crystal  symmetry  system  method  energy of substitution [eV]
La2Pt3NiSi4  C222, orthorhombic  As_Si (site 2 of 3), 1/12 substitution  DFT-r2SCAN  0.51